First-principles data

ωB97X-D3(BJ) gives the pre-reaction complex of the gas-phase protolysis RhCl₃F₃ + HCl → RhCl₄F₂ + HF (quartet state) a H-F distance (bond that the reaction forms) of 1.01 Å and a H-F Mayer bond order (bond that the reaction forms) of 0.70.